La2NiRu (Pm-3m), (111) surface, no spin | r2SCAN | surface energy: 0.8 J/m2